the aqueous cleavage of the Si-O bond of Si(OH)2F-OSi(OH)3 (a cluster model of SiO2) by NH2O⁻, 3 further explicit waters, etchant at 1 mol/L, associative path | ωB97M-V/C-PCM//B3LYP-D4 (remark: this method missed its lab check) | complexation free energy at 25 °C (reactant complex minus separated reactants): -49.9 kJ/mol | free energy of TS1 (Si–O formation with H transfer) relative to the isolated reactants at 25 °C: -25.1 kJ/mol | relative Gibbs energy of the intermediate adduct (25 °C, separated reactants taken as zero): -50.5 kJ/mol | Gibbs free energy change ΔG on going from the separated reactants to the second TS (Si–O scission) at 25 °C: 5.9 kJ/mol | Gibbs free energy change from the separated reactants to the product complex at 25 °C: -33.2 kJ/mol
breaking of the Si-N bond in a cluster model of SiCN, Si(CH<sub>3</sub>)(NH<sub>2</sub>)<sub>2</sub>-NHSiH<sub>3</sub>, by HF with H<sub>3</sub>O⁺ participation in the aqueous phase, 3 extra explicit H2O, [preassociated etchant] = 1 M, associative mechanism | ωB97M-V/C-PCM//B3LYP-D4 (remark: this method missed its lab check) | complexation free energy at 25 °C (reactant complex minus separated reactants): -42.0 kJ/mol | Gibbs free energy of the first transition state (Si-F bond formation) relative to the separated reactants at 25 °C: -29.4 kJ/mol | G<sub>rel</sub> of the 1st intermediate (adduct, T = 25 °C, referenced to separated reactants): -108.1 kJ/mol | relative Gibbs energy of the adduct INT2 (25 °C, separated reactants as zero): -52.6 kJ/mol | Int3 adduct free energy vs. free reactants (25 °C): -93.7 kJ/mol | Gibbs free energy change from the separated reactants to the product complex at 25 °C: -144.3 kJ/mol
the aqueous cleavage of the Si-O bond of Si(NHSiH3)(OSiH3)(OH)-OSiH3 (a cluster model of silicon oxynitride) by HF with H3O⁺, 3 further explicit waters, etchant at 1 mol/L, its parts already together, associative path | PBE0-D3(BJ)/SMD//B3LYP-D4 (remark: this method missed its lab check) | complexation free energy at 25 °C (reactant complex minus separated reactants): 13.7 kJ/mol | free energy of TS1 (Si–F formation with H transfer) relative to the isolated reactants at 25 °C: 36.8 kJ/mol | relative Gibbs energy of the intermediate adduct (25 °C, separated reactants taken as zero): -2.0 kJ/mol | Gibbs free energy of TS2 (Si–O bond cleavage with H transfer) relative to the separated reactants at 25 °C: 41.4 kJ/mol | Gibbs free energy change from the separated reactants to the product complex at 25 °C: 12.6 kJ/mol
HCl-mediated In–N bond scission in aqueous [In(OH)<sub>3</sub>–NH<sub>2</sub>]⁻ (cluster model for InN in alkaline media), route starting with metal binding of the new group, in 1 M pre-associated etchant with 3 extra explicit solvent waters | r2SCAN-D4/SMD//B3LYP-D4 (remark: this method missed its lab check; includes the metal's uptake of water; the metal may hold too few waters) | complexation free energy at 25 °C (reactant complex minus separated reactants): -123.9 kJ/mol | Gibbs free energy of the first transition state (In-Cl bond formation) relative to the separated reactants at 25 °C: -104.1 kJ/mol | Gibbs free energy change from the separated reactants to the bond-intact intermediate bearing a new non-water ligand on the metal center at 25 °C: -139.1 kJ/mol | Gibbs free energy change ΔG on going from the separated reactants to the second TS (In–N scission) at 25 °C: -100.5 kJ/mol | Gibbs free energy change from the separated reactants to the product complex at 25 °C: -121.2 kJ/mol